First-principles data

We ran rev-vdW-DF2 on Ta in place of one Co atom 1.9 Å below the ferromagnetic Co(0001) surface and found that its Δz of Ta from the topmost clean-surface atoms (positive outward) is -1.89 Å, its Ta displacement from the ideal lattice site is 0.05 Å, its Ta–Co nearest-neighbour distance is 2.50 Å, its Bader net atomic charge Q(Ta) is 1.09 e, its Δm of the slab is -5.3 Bohr magnetons and its maximum atomic displacement d_max in the host is 0.15 Å.